Simulation summary

gas-phase dissociative ionization e⁻ + Te(OH)(OtBu) → Te(OtBu) + OH⁺ + 2 e⁻ | r2SCAN-D4//ωB97X-D3(BJ) (remark: not checked against measurements) | 0 K thermochemical limit for the reaction 15.76 eV
w-AlN, arsenic substitutional on aluminum, net spin 1 μB at charge -1 and 0 μB at charge -2 | DD-r2SCAN (remark: one charge is never the lowest (negative U)) | mass-weighted lattice relaxation ΔQ between the -1 and -2 charge states 1.85 amu^½ Å | ΔR_max between charge states -1 and -2 0.23 Å
reaction CCHCHCHCC* + O* → CCCHCHCC* + OH* on the Ir(100) surface | optB88-vdW//rev-vdW-DF2 (remark: the same calculation in rev-vdW-DF2 missed its lab check) | activation energy Ea (reference: reactants adsorbed separately) 1.58 eV
B at an W site in a-W36Si14N50, mean over sites | r2SCAN (remark: a learned potential made the glass) | B Bader charge 0.81 e | V_Bader(B) 7.4 Å3 | magnetic moment of the boron atom, m(B) 0 μB | shortest B–X distance (X = any atom) 1.60 Å
P1 Ta1 (I4_1md), suspended (001)-oriented film, 0.57 nm in thickness,, 4 atomic layers, unlike faces with the top one Ta-terminated, with 9 N atoms/nm² adsorbed in an ordered layer on the top face | r2SCAN (remark: not checked against measurements; for the clean film: magnetic here, unlike the bulk, perhaps spuriously) | adsorption energy per N atom relative to ½ N2 (negative = bound, no ZPE) -1.14 eV
H-Ge(110) surface with each top Ge atom singly terminated, etch step (*Ge)(*GeH)GeI2 + HI(g) → (*Ge)GeI3 + *GeH2 (HI breaking the Ge-Ge chain bond; once the site has reacted with 1 HI), 1.36 nm² cell | HSE06-D3(BJ)//r2SCAN+rVV10 (remark: its k-points omit Γ, so the gap may be too wide; other bonds change too; the saddle covers only a later part of the step) | theoretical electronic gap of the thin slab model at the TS geometry, counting surface states 0.92 eV
SiHCl3 on the Ni/Si-terminated (111) surface of NiSi at an initial CO coverage of 8.6 nm⁻², 1.16 nm² cell | rev-vdW-DF2 (remark: the surface itself rearranges) | q_ads (Bader) 0.02 e | work function shift upon adsorption -0.25 eV | highest-frequency harmonic mode of the adsorbate 2240 cm⁻¹
hydroxylated monoclinic HfO2(-111), with 2.3 terminal OH and 2.3 bridging OH per nm², reaction O-H* + O-InMe2* → (O)2InMe* + CH4 (later ligand exchange; following O-H* + InMe3 → O-InMe2* + CH4; the grafted In is bonded to one O and one OH of the surface), 1.31 nm² cell | r2SCAN+rVV10 | TS bond length of the new H-C bond 1.42 Å | saddle-point distance R(O···H) of the bond broken in the reaction 1.25 Å | saddle-point distance R(In···C) of the bond broken in the reaction 2.46 Å | transition-state ν_imag (lower bound) 1391 cm⁻¹
hydroxylated α-Al2O3(1-102) with surface densities of 4.1 nm⁻² terminal OH and 4.1 nm⁻² bridging OH, etch step *Al + *OH + HF(g) + NH3(g) → *Al-F + H2O(g) + NH3(g) (HF turning OH into H2O, with NH3 as the proton's relay), 1.22 nm² cell | r2SCAN+rVV10 | vacuum-referenced highest occupied eigenvalue of the slab prior to the step -6.53 eV | E_LUMO − E_vac of the slab before reaction -1.34 eV | highest occupied eigenvalue of the reacted slab, referenced to the vacuum level, with no gas-phase products present -6.79 eV | lowest unoccupied energy level of the slab relative to vacuum after the reaction step and removal of any gaseous product -1.76 eV
amorphous Ga-Zn mixed oxide with a molar Ga-to-Zn ratio of 2:1, O atom (bonded to 3 Ga; 3.14 Å from the defect) at interstitial H (charge -1; as H on metal; nearest metals Ga at 1.6 Å, Ga at 3.3 Å, Ga at 3.4 Å, Ga at 3.5 Å and Ga at 3.5 Å) | r2SCAN (remark: not checked against measurements; a learned potential made the glass; usually not the lowest form at this charge; without the cell's charged background, about 0.2 eV higher per unit of positive charge; with the core hole its sign may differ) | O 1s binding energy shift without final-state effects, relative to the O average in the defect-free film 0.11 eV | O 1s binding energy shift in the initial-state approximation, relative to the same atom without the defect -0.15 eV
HF-induced B–O bond rupture in aqueous solution for the borosilicate glass model B(OH)2-OSi(OH)3, 1 further explicit water, etchant at 1 mol/L, associative path | ωB97M-V/SMD//B3LYP-D4 (remark: this method missed its lab check) | IM3 adduct electronic energy (vs. free reactants) -9.8 kJ mol⁻¹ | ΔEel(separated reactants → TS4, B–O scission) -7.9 kJ mol⁻¹ | relative electronic energy of the product complex (separated reactants set to zero) -31.7 kJ mol⁻¹
the reaction Ti(N(CH3)2)3(Cp)* → Ti(N(CH3)2)3* + (Cp)* on Si-terminated C54-TiSi2(111) precovered with 3.3 N(CH3)2 per nm², 1.82 nm² cell | RPBE//rev-vdW-DF2 | transition-state energy referenced to the vapour-phase reactant 4.30 eV
gaseous Cu(acac)(PH3), name: (acetylacetonato)(phosphine)copper | G0W0@ωB97X-D3(BJ)//ωB97X-D3(BJ) (remark: not checked against measurements) | vertical ionization energy from occupied level 13 (counted from the HOMO, degenerate levels as one) 14.0 eV | vertical ionization energy from occupied level 14 (counted from the HOMO, degenerate levels as one) 14.6 eV | vertical ionization energy from occupied level 15 (counted from the HOMO, degenerate levels as one) 14.7 eV | vertical ionization energy from occupied level 16 (counted from the HOMO, degenerate levels as one) 15.5 eV | vertical ionization energy from occupied level 17 (counted from the HOMO, degenerate levels as one) 15.7 eV | vertical ionization energy from occupied level 18 (counted from the HOMO, degenerate levels as one) 16.9 eV
an extra Mo atom in amorphous La2Si2O7, charge +4, mean over cells | DD-PBE0 on r2SCAN geometries (remark: not checked against measurements; a learned potential made the glass; a saddle is unconfirmed; a lower path may be missing) | effective migration barrier over 10 Å, measured from the lowest site 6.16 eV
interstitial F in non-crystalline Ga-Zn oxide of metal ratio Ga:Zn = 1:2, at a site where it rests at charge -1 as a fluoride ion, with F bonded to Zn at 2.00 Å, Zn at 2.15 Å, Zn at 2.24 Å, Fermi level at the conduction band minimum, against ½F2 | DD-PBE0 (remark: a learned potential made the glass; not checked against measurements; one site in one model) | formation energy in charge state -1 -4.58 eV
F2 on fluorinated TiO2(101) (anatase) carrying 5.2 terminal F and 5.2 bridging F per square nanometre, coverage 0.86 per nm², intact | r2SCAN+rVV10 (remark: at best metastable, as a reacted form is lower in r2SCAN+rVV10) | shortest nonbonded F···Ti distance between adsorbate F and surface Ti 3.58 Å | largest change in F-F bond length on adsorption 0.001 Å
Hf1 O4 Zr1 (Pc), aluminum–tantalum complex (Al_{Hf}–Ta_{Hf}), polar orthorhombic phase, Hf and Zr in alternate (001) planes, charge 0, atom: Al with 6 O at 1.89 to 2.14 Å, part of the defect | r2SCAN ΔSCF (remark: such values missed their lab check, which had only other elements) | Al 2p core-level binding energy shift relative to substitutional Al on the Hf site in charge state -1 0.04 eV | initial-state contribution to the Al 2p core-level shift relative to substitutional Al on the Hf site in charge state -1 0.03 eV | final-state screening term in ΔEB(Al 2p) relative to Al_Hf(q = -1) 0.01 eV
sulfur-doped AlAs (F-43m) with a dopant concentration of 3.4×10²⁰ atoms/cm³ (1.56% of the arsenic replaced), periodic array of neutral dopants, at the undoped r2SCAN lattice, no spin-orbit coupling | LAK on r2SCAN geometries (remark: the same calculation in HSE06 missed its lab check) | theoretical electron-induced band gap change in the pristine host (jellium model, equal carrier density) 0.000 eV | conductivity effective mass of the undoped host with an equal electron concentration in jellium 0.404 m_0 | bare plasma energy of the jellium-doped host at the same electron density 1.08 eV
ZrSiO4 (I41/amd), Ta on Zr's site | DD-RSH-CAM (remark: the carriers may be the host's own; a charge may not be stable; this method missed its lab check) | lower end of the stable charge-state range -1 e
NbAs (I41md), free-standing 2.95 nm thick (001) film, 20 atomic layers, unlike faces with the top one Nb-terminated, with 8.3 H atoms/nm² adsorbed in an ordered layer on the top face, 300 K, current along the less conductive in-plane <100> axis | PBEsol + non-self-consistent spin-orbit coupling on rescaled r2SCAN geometries (remark: not checked against measurements; functionals differ widely on its moments) | ballistic conductance per unit width at E − EF = -0.2 eV 11.3 G₀/nm | ballistic conductance per unit width at E − EF = -0.1 eV 10.2 G₀/nm | ballistic conductance per unit width at E − EF = +0.1 eV 4.79 G₀/nm | ballistic conductance per unit width at E − EF = +0.2 eV 4.59 G₀/nm
monoclinic ZrO2 (P21/c), Si on Zr's site next to Si on Zr's site, charge +1, spin 1/2, about C1 symmetry, nucleus: O with 1 Si at 1.65 Å and 2 Zr at 2.18 to 2.72 Å, 2.13 Å from the atom with the most spin | DD-PBE0 on HSE06 geometries | a_iso(¹⁷O) -68.4 MHz | ¹⁷O anisotropic hfi parameter (A∥ − a)/2 -58.1 MHz | quadrupolar coupling constant χ of oxygen-17 5.21 MHz | integrated spin magnetization in the atom's Voronoi volume 0.348 electrons
reaction Al(iPr-amd)(CH3)* → Al(iPr-amd)* + CH3* on Al-terminated Ni2Al3(10-11), iPr-amd: N,N'-diisopropylacetamidinate | harmonic transition-state theory on optB88-vdW//rev-vdW-DF2 (remark: the same calculation in rev-vdW-DF2 missed its lab check on barriers; a much lower path may exist) | decadic logarithm of the forward rate coefficient in s⁻¹ at 200 °C 2.2 | decadic logarithm of the forward rate coefficient in s⁻¹ at 300 °C 4.5 | decadic logarithm of the forward rate coefficient in s⁻¹ at 400 °C 6.2 | log10 of the reverse rate coefficient in s⁻¹ per surface site at 300 °C, for unit coverages of the reacting species 6.8
Mo3 Si1 (Pm-3n), Ge impurity, rich limits set by the pure elements or spontaneous vacancies, ignoring other compounds | RPBE on r2SCAN geometries (remark: the same calculation in r2SCAN missed its lab check; this route is in doubt) | equilibrium Ea for Mo-vacancy-assisted diffusion from the ground-state site, Mo-rich 6.03 eV | activation energy for Mo-vacancy-mediated diffusion at equilibrium under Si-rich conditions, referenced to the most stable site 3.99 eV
wurtzite GaN (P63mc), interstitial Ta, charge +3, no free-carrier scattering, averaged over directions | HSE06 (partly with r2SCAN force constants) + T-matrix and Boltzmann transport (remark: the same calculation in r2SCAN missed its lab check on dopants that give free carriers; the defect's scattering is probably a little low; rough, as it's largely extrapolated to long waves; rough, as a distortion around the defect is nearly unstable) | lattice part of the thermal conductivity at 300 K with 1 × 10²¹ defects per cm³ 9.78 W/(m·K)
gaseous MnCp(CO)2(PH3), name: dicarbonyl(cyclopentadienyl)(phosphine)manganese | r2SCAN-D4//ωB97X-D3(BJ) (remark: not checked against measurements; another form is lower in this method) | E(neutral) − E(anion) at the optimised anion geometry (weakly bound fragments) 1.91 eV
O vacancy with added NH near the interface of nitrided SiO2 on the polar faces of 4H-SiC, 0.9 Å into the amorphous SiO2 from interface 1, the Si face, (0001), of 4H-SiC against nitrided SiO2 | r2SCAN (remark: one site in one model; a metastable level in HSE06; the passivant doesn't stay bonded at the defect; the same calculation in HSE06 missed its lab check) | (-1/-2) charge transition level above the VBM of 4H-SiC 2.08 eV
amorphous In-Ga-Zn oxide (In:Ga:Zn = 2:1:3), Zn atom (bonded to 4 O; 3.43 Å from the defect) at interstitial H (charge +1; as a hydroxyl; nearest metals Ga at 2.4 Å, In at 2.5 Å, Zn at 2.6 Å, Zn at 2.7 Å and In at 3.2 Å) | r2SCAN (remark: such values missed their lab check; a learned potential made the glass; includes a lasting rearrangement of the glass) | zinc-67 quadrupolar coupling C_Q 24.4 MHz | quadrupolar asymmetry parameter ηQ 0.50
low-density amorphous InGaZnO4 (5.24 g/cm³), O atom (bonded to 2 In and 1 Ga; 1.76 Å from the defect) at interstitial H (charge +1; as a hydroxyl; nearest metals Zn at 2.4 Å, Zn at 2.4 Å, Zn at 2.7 Å, In at 2.8 Å and Ga at 2.9 Å) | LAK on r2SCAN geometries (remark: such values missed their lab check; a learned potential made the glass; includes a lasting rearrangement of the glass) | NQCC C_Q for ¹⁷O -3.02 MHz
Mg1 O1 (Fm-3m), mercury substitutional on magnesium, net spin 1 μB at charge +1 and 0 μB at charge 0 | HISS (remark: such values missed their lab check) | emission FWHM at 0 K for electron capture in charge state +1 0.74 eV
α-cristobalite SiO2(101) with a single-silanol surface concentration of 4.9 × 10¹⁴ cm⁻², reaction O-H* + BF3 → O-BF2* + HF (first ligand exchange), 1.63 nm² cell | transition-state theory on HSE06-D3(BJ)//r2SCAN+rVV10 with a ωB97M-V cluster correction (remark: r2SCAN+rVV10 missed its lab check on barriers) | log10 of the rate constant (s⁻¹) for reaction from the adsorbed state at 300 °C 6.1 | log10 of the rate constant (s⁻¹) for reaction from the adsorbed state at 400 °C 6.9
F⁻ attack on an Y(OH)2(H2O)-OY(OH)2(H2O) cluster representing Y2O3 with Y–O bond rupture in aqueous medium, 3 further explicit waters, etchant at 1 mol/L, a path on which the metal first binds the new group | PBE0-D3(BJ)/SMD//B3LYP-D4 (remark: this method missed its lab check; includes the metal's uptake of water; the metal may hold too few waters; forms with a further bridge, which can be much lower, were left out) | Gibbs free energy of the first transition state (Y-F bond formation) relative to the separated reactants at 25 °C -12.0 kJ mol⁻¹ | free energy of the product complex with respect to the isolated reactants at 25 °C -32.4 kJ mol⁻¹
clean Ta(110), surface Ta atom (bonded to 10 Ta, and to 2 Cl and Mo of the adsorbate; 0.1 Å above the adsorbate-free surface's top heavy atom; one of 2 alike) beside intact adsorbed MoCl5, coverage 0.81 per nm² | RPBE ΔSCF on r2SCAN+rVV10 geometries (remark: its lab check passed, but had no case like this; at best metastable, as a reacted form is lower) | Ta 4f7/2 core-level binding energy relative to EF (calibrated against one experimental peak) 22.28 eV | Ta 4f7/2 relative binding energy (substrate line set to zero) 0.71 eV